Simulation summary

surface obtained from hydroxylated MgO(111) (13.1 bridging OH per nm²) by 9.8 OH-to-F substitutions per nm², removal of one surface atom as MgF2(g), 0.92 nm² surface cell / r2SCAN+rVV10 (remark: not checked against measurements; an upper bound) / removal energy (at the easiest site found, with any ligands taken from the surface) 7.05 eV
AlIr (No. 221), vacancy-mediated migration of Si, on the Al sublattice, in a pair with one Al vacancy / PBEsol on r2SCAN geometries (remark: not checked against measurements; an upper bound; activation energies built on it missed their lab check) / migration barrier (in all three dimensions) 2.50 eV / top of the highest hop in which the guest moves (above the lowest guest-vacancy pair) 1.77 eV
Cl-covered Ta(110) at a coverage of 13.0 Cl atoms/nm², starting from the clean surface, reaction 1/2 Cl2(g) → Cl(surface), 0.92 nm² surface cell / RPBE//r2SCAN+rVV10 (remark: r2SCAN+rVV10 missed its lab check) / mean reaction energy (from zero up to this coverage) -1.99 eV / mean reaction energy (from 9.8 per nm² up to this coverage) -0.40 eV
amorphous Ga-Zn oxide (Ga:Zn = 1:1), O atom (bonded to 1 Ga and 2 Zn; 2.68 Å from the defect) at interstitial H (charge -1; as H on metal; nearest metals Zn at 1.6 Å, Zn at 1.8 Å, Ga at 2.8 Å, Zn at 2.9 Å and Zn at 2.9 Å) / HSE06 on r2SCAN geometries (remark: such values missed their lab check; a learned potential made the glass; usually not the lowest form at this charge) / quadrupole coupling C_Q of ¹⁷O 3.42 MHz
Pt(111)/monoclinic HfO2(010)/Pt(111) stack, interstitial O (1.9 Å into the monoclinic HfO2(010) from the electrode's outer plane; nearest its centre are O at 0.0 Å, Pt at 2.0 Å and Hf at 2.1 Å) in a stack / PBEsol on r2SCAN geometries (remark: atoms' shifts narrowly missed their lab check; one small model of the interface) / initial-state Pt 4f binding-energy shift caused by the defect (one atom 2.0 Å from the defect's centre) 0.81 eV / initial-state Hf 4f binding-energy shift caused by the defect (one atom 2.1 Å from the defect's centre, the lower in value of 2 sorts there) -0.33 eV / initial-state Hf 4f binding-energy shift caused by the defect (one atom 2.1 Å from the defect's centre, the higher in value of 2 sorts there) -0.26 eV / initial-state O 1s binding-energy shift caused by the defect (one atom 2.5 Å from the defect's centre) -0.37 eV / initial-state O 1s binding-energy shift caused by the defect (one atom 2.6 Å from the defect's centre) -0.34 eV / initial-state O 1s binding-energy shift caused by the defect (one atom 2.7 Å from the defect's centre) -0.21 eV
N_O defect near the interface between amorphous SiO2 and the amorphous InGaZnO4 beneath it, at a depth of 1.3 Å in amorphous InGaZnO4 from interface 1 / HISS (remark: one site in one model; the glass itself may hold the carrier; the same calculation in HSE06 missed its lab check) / transition level above valence band of amorphous InGaZnO4 (0/-1) 2.83 eV
the reaction CH3CH2I* → CH2CH2I* + H* on Rh(111) precovered with 1.9 (EtCp) per nm², 1.57 nm² cell / harmonic transition-state theory on optB88-vdW//rev-vdW-DF2 (remark: the same calculation in rev-vdW-DF2 missed its lab check on clean surfaces' barriers; the barrier may be too high, as the path starts above the reactants' lowest state; any barrier to entering the layer is left out; only an estimate, as no saddle converged; may be too fast, as any rise to the separated fragments isn't counted; a reactant or product has no intact minimum; further bonds break past the saddle) / log10 of the reaction probability per collision from the gas (300 °C, if the layer doesn't block it) -2.3
clean (10-10) surface of AlN, F atom (in F4Mo; bonded to Mo, and to Al of the surface; F-Mo 2.17 Å, F-surface Al 1.79 Å; one of 2 alike) of reacted MoF6 (split into F4Mo (on Al and N) and 2 × F (on Al)), adsorption density 1.08 nm⁻² / r2SCAN ΔSCF on r2SCAN+rVV10 geometries (remark: not checked against measurements; other products may be lower; less sure, as electrons probably drifted into a level that the hole pulls down) / core-level F 1s binding-energy shift (relative to F bonded to Mo in gaseous MoF6) -2.47 eV / final-state (screening) part of the F 1s shift (relative to F bonded to Mo in gaseous MoF6) -1.04 eV
Ru (P63/mmc), Sb on Ru's site / r2SCAN / Bader charge of Sb 0.45 e / magnetic moment of Sb 0 μB / shortest Sb-Ru distance 2.71 Å
non-crystalline In–Ga–Zn oxide with [In]:[Ga]:[Zn] = 1:4:1, Ga atom (bonded to 4 O at 1.82 to 1.90 Å) (the lower in coupling of 2 such), sample 7, generated by quenching, no defect introduced / r2SCAN (remark: such values missed their lab check; a learned potential made the glass) / quadrupole coupling C_Q of ⁷¹Ga -11.5 MHz / field-gradient asymmetry η 0.65
Ge–Ge bond breaking in Ge(GeH3)2(OH)–GeH3 by neutral HF accompanied by H3O⁺ in aqueous medium, a molecular model of germanium, associative mechanism, 3 additional explicit waters, preformed etchant complex at 1 mol/L / PBE0-D3(BJ)/SMD//B3LYP-D4 (remark: this method missed its lab check; the change with temperature is unreliable; ωB97M-V's barriers for Ge and SiGe are far above those from measured etch rates) / log10 of the Eyring rate per bond in s⁻¹ (80 °C, 1 mol/L of preassociated etchant) -11.0
free-standing (110) slab of tetragonal (P42/nmc) HfO2 with 12 cation layers, orientation given in the axes of a 3.6 × 3.6 × 5.2 Å cell, both faces clean / one-shot HSE06 on r2SCAN+rVV10 orbitals and geometries (remark: not checked against measurements; it may have no barrier to the lower form; only metastable; the k-mesh can miss a band edge) / electron affinity (from the bulk band edge, mean of both faces) 2.33 eV
O vacancy with 2 added F atoms near the amorphous HfO2/amorphous InGa3Zn2O8 interface, at a depth of 2.0 Å in amorphous HfO2 from interface 1 / r2SCAN (remark: one site in one model; includes a wider rearrangement of the stack; a lower state of another sort isn't counted; a lower structure may be missing; not checked against measurements) / binding energy (positive if bound) relative to 2 separate atoms of interstitial F 4.0 Å into the amorphous HfO2 (Fermi level at the VBM of amorphous InGa3Zn2O8) 1.84 eV
Ir(111) surface with a 1/4 ML (2×2) oxygen overlayer in fcc hollow sites, C atom (bonded to H and 2 C, and to Ir of the surface) of intact adsorbed (1,3-cyclohexadiene)(methylcyclopentadienyl)iridium, adsorption density 0.98 nm⁻² / r2SCAN ΔSCF on r2SCAN+rVV10 geometries (remark: its lab check passed, but had no case like this; partly dissociated, with a bond stretched by over 18%; a bond of the surface opens) / core-level C 1s binding energy (from the Fermi level, calibrated to one measured line) 283.24 eV
the gas-phase dissociation MoO2Cl2(thf) → MoO2Cl2 + THF, thf: tetrahydrofuran / PBE0-D3(BJ)//ωB97X-D3(BJ) (remark: not checked against measurements) / bond dissociation energy at 0 K 0.52 eV
gas-phase dissociation Pt(vtms)(CO)2 → Pt(vtms)(CO) + CO, vtms: vinyltrimethylsilane / PBE0-D3(BJ)//ωB97X-D3(BJ) (remark: not checked against measurements) / bond dissociation energy at 0 K 1.50 eV
α-Al2O3, Pt-for-Al substitution, charge -1, spin 1, about C3 symmetry, nucleus: Al with 6 O at 1.81 to 1.99 Å, 3.59 Å from the atom with the most spin, mean of 3 alike / r2SCAN on HSE06 geometries / quadrupole coupling eQVzz/h of ²⁷Al -4.36 MHz / net spin on the atom (in its Voronoi cell) 0.002 electrons
non-crystalline In2O3, O atom (bonded to 3 In; to 4 In without the defect; 2.66 Å from the defect) at an O vacancy (charge +2; the missing O was bonded to 3 In; nearest metals In at 2.3 Å, In at 2.3 Å, In at 2.6 Å, In at 3.0 Å and In at 3.5 Å) / r2SCAN (remark: not checked against measurements; a learned potential made the glass; includes a lasting rearrangement of the glass; without the cell's charged background, about 0.2 eV higher per unit of positive charge; with the core hole its sign may differ) / initial-state O 1s binding-energy shift (relative to its element's mean in the defect-free film) -0.37 eV / initial-state O 1s binding-energy shift (relative to the same atom without the defect) 0.26 eV
bare NiSi(010), in the setting Pnma, whose b is the shortest axis, surface Si atom (bonded to 4 Ni and Si, and to C of the adsorbate; 0.1 Å above the adsorbate-free surface's top heavy atom) beside intact adsorbed CF3, coverage 0.89 per nm² / r2SCAN on r2SCAN+rVV10 geometries (remark: the thin slab distorts; the surface is metastable, as it has a lower form; at best metastable, as a reacted form is lower) / Bader charge of Si (ground state) 0.83 e / Bader charge of Si (with the core hole, counting its charge) -0.03 e
rutile GeO2 (P42/mnm), Pd on Ge's site, with the pure elements as reservoirs / HSE06 (remark: a hybrid suits this metal reservoir poorly; not checked against measurements) / formation energy with Fermi level in mid gap 4.35 eV / most stable charge with Fermi level in mid gap 0.00 e / formation energy with Fermi level at valence band top (charge 0) 4.35 eV / formation energy with Fermi level at valence band top (charge -1) 7.25 eV
3C-SiC, Al-for-Si substitution next to a B-for-Si substitution, lowest-energy configuration for each charge state / HSE06 (remark: the pair may not be bound; not checked against measurements) / transition level above the valence band top at a hydrostatic volume change of -1.5% (-1/-2) 1.043 eV / transition level above the valence band top at a hydrostatic volume change of +1.5% (-1/-2) 1.021 eV / transition level above the valence band top at -2% biaxial strain in the (001) plane in the most favourable orientation (-1/-2) 1.006 eV / transition level above the valence band top at +2% biaxial strain in the (001) plane in the most favourable orientation (-1/-2) 0.874 eV / transition level above the valence band top at -1% strain under uniaxial stress along [110] in the most favourable orientation (-1/-2) 0.993 eV / transition level above the valence band top at +1% strain under uniaxial stress along [110] in the most favourable orientation (-1/-2) 0.998 eV
Si2Cl6 adsorbed on I-precovered (5.2 nm⁻²) Si-terminated NbSi2(10-12), surface cell area 1.53 nm² / rev-vdW-DF2 / net Bader charge on the adsorbate -0.04 e / work function change on adsorption -0.11 eV / highest harmonic wavenumber of the adsorbate 591 cm-1
Mo(CO)6 on an otherwise clean Cu(100) surface, non-dissociative adsorption, θ = 0.99 nm⁻² / vdW-DF2 (remark: the same calculation in r2SCAN+rVV10 missed its lab check; at best metastable, as a reacted form is lower in r2SCAN+rVV10) / adsorption energy (negative if bound) -0.34 eV
amorphous In-Ga-O with In:Ga = 1:1, O atom (neighbours Ga at 1.93 Å (which has 3 O), Ga at 1.93 Å (6 O), In at 2.19 Å (6 O); 3.29 Å from the defect) at an O vacancy with one H 3.2 Å away (charge -1; as H on metal; the missing O was bonded to 3 In and 1 Ga; the metals nearest to the vacant site are Ga at 1.7 Å, In at 1.8 Å, In at 2.5 Å, Ga at 3.6 Å and Ga at 3.7 Å) / LAK on r2SCAN geometries (remark: such values missed their lab check; a learned potential made the glass; metals trap two of the electrons, and in HSE06 such forms are almost never as stable as charge +1) / quadrupole coupling C_Q of ¹⁷O -2.17 MHz / field-gradient asymmetry η 0.81